{"formula": "zinc-blende gallium monoarsenide", "sg": "F-43m, no. 216", "case": "-1.5% uniaxial strain parallel to [110]", "xc": "WC", "strain energy per atom [meV/atom]": 1.812, "uniaxial stress (+ tensile, − compressive) [GPa]": -1.690}
{"formula": "antifluorite dirubidium selenide", "case": "-2.25% (001) biaxial strain", "xc": "PET-OMat-S+D3(BJ) (machine-learned potential)", "strain energy per atom [meV/atom]": 3.673, "half-trace of the in-plane stress tensor (compression negative) [GPa]": -0.633}